When Cr6RuSi (chromium ruthenium silicide) [Pm-3, No. 200] is calculated with r2SCAN, the magnetization M is 0.0 Bohr magnetons per atom.
When Hf6IrBi2 intermetallic [P-62m, No. 189] is calculated with r2SCAN, the shortest Hf–Ir distance is 2.66 Å and the shortest Hf–Bi distance is 3.04 Å.